Calculations on K2SrCdBi2 (P-4m2) with DFT-r2SCAN yield a theoretical density of 4.979 g/cm3, a mean nearest-neighbour distance of 3.374 Å, an average distance d<sub>avg</sub> from Sr to the 4 nearest atoms of 3.227 Å and an average distance d<sub>avg</sub> from Cd to the 4 nearest atoms of 3.227 Å. With TM, we obtain for Mo substituting for Mg in rock-salt MgSe (Fm-3m) (1 in 27) (remark: doubtful: the moment doesn't fit the electron count, so bands are partly filled on this k-mesh) a total spin magnetic moment of the cell of 2.749 μ_B and a maximum local spin moment of 2.140 μ_B. With r2SCAN+SOC, we obtain for SrAg<sub>2</sub>GaSn intermetallic (Imm2) a formation energy from the elements of -0.35 eV per atom. Calculations on a sheet of As (P-3m1) (number of layers: 2) with r2SCAN+D4 yield an EA of 4.08 eV. Calculations on Sc<sub>2</sub>Ni<sub>2</sub>Zn intermetallic (Immm) with r2SCAN+rVV10 yield a volume per atom of 15.5 Å3/atom. Calculations on Ge<sub>2</sub>STe(100) surface (P2<sub>1</sub>/m) (d<sub>slab</sub> = 5.8 Å) with HSEsol+SOC (remark: doubtful: the cell's symmetry or starting geometry may have kept it from a lower structure) yield an EA of 3.30 eV. Calculations on IrCo<sub>2</sub> intermetallic (P-3m1) with DFT-HSE06 (remark: not the ground state) yield a density of states N(E) averaged over approximately E<sub>F</sub> ± 0.4 eV of 0.417 states/eV per atom, a near-E<sub>F</sub> spin polarization of -12.85 % and a maximum local spin moment of 2.355 μ_B. With PET-OMat-S (machine-learned potential), we obtain for Al<sub>2</sub>Ga<sub>4</sub>N<sub>3</sub>AsP<sub>2</sub> (R3) a formation energy from the elements of -0.36 eV per atom. Calculations on substitutional Al on the Cd site (next to 1 S and 3 Te) in Zn<sub>3</sub>CdS<sub>3</sub>Te (P3m1) (1/6 substitution) with PET-MAD-S 1.6 (machine-learned potential) yield a substitution energy E<sub>sub</sub> of -0.30 eV. With DFT-r2SCAN, we obtain for La<sub>5</sub>Ni<sub>5</sub>Cu<sub>2</sub> intermetallic (C2/m) a unit-cell parameter a of 14.57 Å, a lattice constant b of 3.888 Å and a cell length c of 11.24 Å. With MS-PBEl, we obtain for substitutional In on the Ge site in Sc<sub>2</sub>GeSe<sub>4</sub> (I4<sub>1</sub>/amd) (1/4 substitution) (remark: doubtful: it includes the strain energy of another functional's geometry) a substitution energy E<sub>sub</sub> of -0.56 eV. Calculations on Er substituting for V (12-fold site) in V3B2 (P4/mbm) (1 in 18) with MACE-MPA-0 (machine-learned potential) yield a substitution energy E<sub>sub</sub> of 2.86 eV. Calculations on the (001) surface of Sc<sub>4</sub>O<sub>5</sub> (scandium oxide) (I4/m) (d<sub>slab</sub> = 6.5 Å) with MACE-MPA-0 (machine-learned potential) yield a specific surface energy of 0.53 J/m². Calculations on Ge<sub>13</sub>Si (R3) with DFT-PBEsol yield a C<sub>33</sub> of 153.3 GPa, a C<sub>44</sub> of 45.54 GPa, a Poisson's ratio (Hill) of 0.209 and an empirical-model Hv of 7.639 GPa. With r2SCAN+SOC, we obtain for K2NiF4-type AgCs<sub>2</sub>F<sub>4</sub>(001) surface (I4/mmm) (d<sub>slab</sub> = 14.4 Å) (remark: doubtful: it includes the strain energy of another functional's geometry) a specific surface energy of 0.14 J/m². Calculations on the (11-20) surface of Sr<sub>2</sub>LaRh intermetallic (R3m) (d<sub>slab</sub> = 4.1 Å) with HSE03 (remark: doubtful: it includes the strain energy of another functional's geometry) yield a specific surface energy of 0.39 J/m². Calculations on a neutral interstitial H atom in Sc<sub>4</sub>AuSe<sub>3</sub> (scandium gold selenide) (P2/c) (cell size N<sub>atoms</sub> = 32) with DFT-r2SCAN yield a density of states N(E) averaged over approximately E<sub>F</sub> ± 0.4 eV of 0.502 states/eV per atom. Calculations on a neutral Au vacancy defect (14-fold site) in Au<sub>3</sub>AgZn<sub>4</sub> intermetallic (R-3m) (cell size N<sub>atoms</sub> = 32) with DFT-r2SCAN yield a density of states N(E) averaged over approximately E<sub>F</sub> ± 0.4 eV of 0.240 states/eV per atom. Calculations on substitutional Ir on the Co site in CoSi<sub>4</sub> (cobalt silicide) (P3<sub>1</sub>21) (1/6 substitution) with DFT-PBEsol yield a substitution energy E<sub>sub</sub> of -0.27 eV. Calculations on substitutional Co on the Ni site in PdNiF<sub>6</sub> (palladium nickel fluoride) (R-3) (1/4 substitution) with DFT-HSE06 (remark: doubtful: it includes the strain energy of another functional's geometry) yield a substitution energy E<sub>sub</sub> of -0.26 eV. With DFT-PBEsol, we obtain for the (110) surface of Y3RhNi (P21/m) (13.7 Å film) an E<sub>vac</sub> − E<sub>F</sub> of 2.96 eV. With DFT-PBEsol, we obtain for a neutral Mo vacancy defect (site 1 of 3) in TaMo<sub>2</sub>N<sub>3</sub> (tantalum molybdenum nitride) (P-31m) (cell size N<sub>atoms</sub> = 36) (remark: doubtful: the average over energy may be far from the value at the Fermi level itself, and can even change the other way) a density of states N(E) averaged over approximately E<sub>F</sub> ± 0.4 eV of 0.359 states/eV per atom. Calculations on GeSi<sub>13</sub> (Cm) with DFT-r2SCAN yield a calculated widest band gap in the vicinity of the Fermi level of 0.765 eV and a calculated ε(lowest unoccupied) − ε(highest occupied) of 0.765 eV. Calculations on substitutional Pd on the Ir site in ScIrO<sub>4</sub> (scandium iridium oxide) (P2<sub>1</sub>/c) (1/8 substitution) with TM (remark: doubtful: it includes the strain energy of another functional's geometry) yield a substitution energy E<sub>sub</sub> of 1.09 eV. With DFT-r2SCAN, we obtain for the (10-10) surface of Ru5Rh (R32) (6.7 Å film) a specific surface energy of 3.46 J/m². Calculations on Nb<sub>3</sub>W<sub>2</sub>Mo intermetallic (P4mm) with HSE12+SOC yield a calculated band gap of 0.00 eV. Calculations on TiVFeCo (F-43m) with DFT-r2SCAN yield a density of states N(E) averaged over approximately E<sub>F</sub> ± 0.2 eV of 0.758 states/eV per atom, an average band velocity magnitude at E<sub>F</sub> of 2.725 10⁵ m/s, a near-E<sub>F</sub> spin polarization of 62.42 % and a maximum local spin moment of 1.613 μ_B. Calculations on the (11-20) surface of LuPtP (lutetium platinum phosphide) (P-6m2) (d<sub>slab</sub> = 10.1 Å) with DFT-r2SCAN yield a specific surface energy of 1.54 J/m². With DFT-r2SCAN, we obtain for the (11-20) surface of MgLaCuP<sub>2</sub> (magnesium lanthanum copper phosphide) (P3m1) (d<sub>slab</sub> = 4.1 Å) a specific surface energy of 0.90 J/m². With r2SCAN+SOC, we obtain for the (001) surface of CrPd4 (I4/m) (3.9 Å film) (remark: not the ground state) an E<sub>vac</sub> − E<sub>F</sub> of 4.80 eV. Calculations on a neutral Bi vacancy (site 3 of 3) in Ge4Bi3InTe10 (Pm) (36-atom cell, from the pure elements) with DFT (LDA) (remark: doubtful: it includes the strain energy of another functional's geometry) yield an E<sub>f</sub> of 1.17 eV. With MACE-MPA-0 (machine-learned potential), we obtain for substitutional P on the C site (site 3 of 3) in TaNb<sub>5</sub>C<sub>6</sub> (tantalum niobium carbide) (P-3m1) (1/24 substitution) a substitution energy E<sub>sub</sub> of 0.73 eV.